Calculated properties

[r2SCAN+rVV10 with HSE06 band edges] rhombohedral RbDyS2(10-14) with a monoclinic PaOBr3(001) overlayer (remark: 4f levels left out): valence offset (film less substrate) = -1.94 eV, conduction offset (film less substrate) = -2.28 eV
[r2SCAN+rVV10 with HSE06 band edges] trigonal Si3N4(10-10) with a cubic SrTiO3(110) overlayer: valence offset (film less substrate) = -1.97 eV, conduction offset (film less substrate) = -4.78 eV
[r2SCAN+rVV10 with HSE06 band edges] SiO2(001) (I-42d) with an orthorhombic ZnSb(100) overlayer: valence offset (film less substrate) = 4.73 eV, conduction offset (film less substrate) = -2.43 eV
[r2SCAN+rVV10 with HSE06 band edges] F-43m AlSb(110) on R-3m Sr3V2O8(01-12): valence offset (film less substrate) = 3.51 eV, conduction offset (film less substrate) = -0.170 eV